Calculated properties

- cubic Na3Bi (trisodium bismuthide) (space group Fm-3m), (110) surface, film thickness 13.4 Å: r2SCAN ionisation energy 3.5 eV
- tetragonal SnMg2SiN4 (space group I-4): PBE lowest q = 0 optical phonon frequency ν_opt (minus sign if imaginary) 223.9 1/cm, one-third of the trace of the high-frequency dielectric tensor 5.247, mean long-wavelength refractive index 2.291, signed birefringence (n_ε − n_ω) 0.095